First-principles data

We ran r2SCAN+rVV10 on C10H18FNO3 in P21 and found that its electron effective mass m* is 1.30 m0. When Rb3La2NpS6 in C2/m is calculated with r2SCAN+rVV10, the electron effective mass m* is 0.65 m0. We ran DFT (r2SCAN) on Zn4Ta2O9 in Pbcn and found that its electron effective mass m* is 0.60 m0. We ran DFT (r2SCAN) on Rb2NaZn2F7 in I4/mmm and found that its electron effective mass m* is 0.49 m0.